Calculated properties

| formula | theory | remark | result |
|---|---|---|---|
| a single Sn adatom at a B step (with a triangular microfacet) of Au(111) | transition-state theory on r²SCAN+rVV10 | this method missed its lab check on barriers | rate constant k(25 °C) per path for terrace hops 6.1e+10 s⁻¹ |
| adsorbed Ti monomer at a type-B step (triangular microfacet) on Pd(111) | transition-state theory on r²SCAN+rVV10 with PBEsol's prefactor | this method missed its lab check on barriers; the adatom is metastable, as it's lower once it enters or rearranges the surface; the slab's magnetism may be an artefact; only a scale, as the barrier is under 3 kT | rate constant k(250 °C) per path for terrace hops 4e+11 s⁻¹; rate constant k(400 °C) per path for terrace hops 6.7e+11 s⁻¹ |
| adsorbed In monomer at a type-B step (triangular microfacet) on Ag(111) | transition-state theory on RPBE with r²SCAN+rVV10's prefactor | the same calculation in r2SCAN+rVV10 missed its lab check on barriers; only a scale, as the barrier is under 3 kT | rate constant k(25 °C) per path for terrace hops 3e+11 s⁻¹; rate constant k(100 °C) per path for terrace hops 3.8e+11 s⁻¹; rate constant k(250 °C) per path for terrace hops 4.9e+11 s⁻¹; rate constant k(400 °C) per path for terrace hops 5.7e+11 s⁻¹ |
| Sn monomer at a close-packed step on V(110) | transition-state theory on PBEsol | the same calculation in r2SCAN+rVV10 missed its lab check on barriers | rate constant k(25 °C) per path for terrace hops 4.3e+10 s⁻¹ |